amorphous SiO2 with 4.1 F/nm², etch step (*O)2SiF2 + Cl(g) → (*O)SiClF2 + *O• (Cl• breaking the Si-O back bond, from the Si side; once the site has reacted with 1 HF), four-coordinate silicon site, initial bond distances 1.56 and 1.57 Å to fluorine, 1.60 and 1.60 Å to oxygen, 1.45 nm² cell
functional: ωB97M-V//r2SCAN+rVV10 with a CCSD(T) cluster correction
remark: this method missed its lab check on barriers; one patch of a glass that a learned potential made; one site of one small amorphous model; semilocal DFT tends to lower or remove radicals' barriers; the surface is metastable, as it has a lower form
forward activation barrier starting from the adsorbed reactant: 1.81 eV
overall activation energy, taken as the largest climb from any state to a later one: 1.81 eV

Si(100)-(2×1), with one H on each dimer atom, etch step H2O2(g) → H2O (near the surface, with no covalent bond to it) + O (on a further Si and a further Si), with the surface's Si-Si parted (the first reaction of H2O2 near the Si-Si dimer bond of (*Si)2(*SiH)SiH; biaxially strained by -2%), 1.14 nm² cell
functional: RPBE//r2SCAN+rVV10
remark: r2SCAN+rVV10 missed its lab check on barriers; another bond may react more easily
E(TS) − E(adsorbed reactants): 0.72 eV
barrier height relative to the separated reactants: 0.83 eV
Ea,rev: 5.34 eV
effective barrier (largest energy rise from an earlier to a later state along the pathway): 0.83 eV

a-Si3N4 with 4.3 NH2/nm² and 4.3 NH/nm², etch step (*N)Si(OH)3 + H2O(g) + H2O(g) → *NH + H2O(g) + Si(OH)4(g) (H2O breaking the last Si-N back bond, with a second H2O as the proton's relay; once the site has reacted with 2 H2O), scission of the 1.75 Å bond at the Si with starting bonds Si-O 1.62, 1.64, 1.64 Å and Si-N 1.75 Å, in-plane cell area 1.16 nm²
functional: r2SCAN+rVV10
remark: this method missed its lab check on barriers; a higher saddle may lie on the way; a lower path may exist; its edge-sharing tetrahedra may be unusually reactive; one patch of a glass that a learned potential made; one site of one small amorphous model; the surface is metastable, as it has a lower form
E(TS) − E(adsorbed reactants): 2.19 eV
barrier height relative to the separated reactants: 0.87 eV
ΔE‡_rev (adsorbed products → TS): 2.56 eV

Ge(100)-(2×1), with one OH and one H on each dimer, and every OH on the same side of the row, reaction O-H* + InMe3 → O-InMe2* + CH4 (first ligand exchange), 1.28 nm² cell
functional: r2SCAN+rVV10
remark: this method missed its lab check on barriers
surface reaction barrier from the adsorbed reactant, E_act: 0.79 eV
transition state energy with respect to the isolated reactants: -0.29 eV
ΔE‡_rev (adsorbed products): 1.65 eV
overall barrier height, largest energy difference between any state and a later, higher one, counting desorption: 0.79 eV

otherwise clean (10-10)-oriented InN surface, reaction H2O(g) + H* → OH* + H2(g) (exchange with a surface group; the molecule's H atom bonds to the surface group's H atom, and the rest of the molecule stays on the surface) at a surface In atom, 1.61 nm² simulation cell
functional: rev-vdW-DF2//r2SCAN+rVV10
remark: not checked against measurements
surface reaction barrier from the adsorbed reactant, E_act: 0.80 eV
transition state energy with respect to the isolated reactants: 0.05 eV
ΔE‡_rev (adsorbed products): 0.45 eV

Si0.5Ge0.5(100)-2×1 with one H saturating the dangling bond of each dimer atom, etch step (*Ge)(*Si)Ge(OH)2 + H2O(g) + H2O(g) → (*Ge)Ge(OH)3 + *SiH + H2O(g) (H2O breaking the Ge-Si back bond, with a second H2O as the proton's relay; once the site has reacted with 1 H2O), at the Ge whose 2.40 Å bond ruptures, initially bound to O at 1.79 and 1.80 Å, Si at 2.40 Å and Ge at 2.44 Å, lateral cell area 1.22 nm²
functional: HSE06-D3(BJ)//r2SCAN+rVV10 with a ωB97M-V cluster correction
remark: r2SCAN+rVV10 missed its lab check on barriers; a lower path may exist; one random arrangement of the alloy
E(TS) − E(adsorbed reactants): 2.44 eV
barrier height relative to the separated reactants: 1.50 eV
ΔE‡_rev (adsorbed products → TS): 1.75 eV

bare a-Al2O3 slab, ligand transfer O* + TiF4 → O-TiF3* + F*, which hands F to a top Al atom (originally bonded to 3 O), in-plane supercell area: 1.11 nm2
functional: RPBE//r2SCAN+rVV10
remark: not checked against measurements; a higher saddle may lie on the way; one patch of a glass that a learned potential made
forward activation barrier starting from the adsorbed reactant: 0.70 eV
TS energy relative to separated reactants: -0.70 eV

clean InAs(001)-β2(2×4), reaction Zn(C2H5)2(g) → ZnC2H5* + C2H5* (dissociative adsorption) at the two atoms of one dimer (bare As and bare As), the dimer is a top one, 2.96 nm² cell
functional: rev-vdW-DF2//r2SCAN+rVV10
remark: r2SCAN+rVV10 missed its lab check on barriers; a lower path may exist
surface reaction barrier from the adsorbed reactant, E_act: 1.41 eV
transition state energy with respect to the isolated reactants: 0.84 eV
Ea,rev: 2.01 eV
overall reaction barrier, maximum energy rise from any state to a subsequent state: 1.41 eV